Computed values

formula  space group  functional  average volume per atom [Å^3/atom]
Nb5TaC6  C2/m, no. 12  DFT (r2SCAN)  11